First-principles data

When an O atom (bonded to 1 In and 2 Ga at 1.86 to 2.25 Å) in low-density a-InGaZnO4 (ρ = 5.24 g/cm³) (defect-free, melt-quenched sample 6) is calculated with LAK on r²SCAN geometries (remark: such values missed their lab check; a learned potential made the glass), the quadrupole coupling C_Q of ¹⁷O is 5.35 MHz.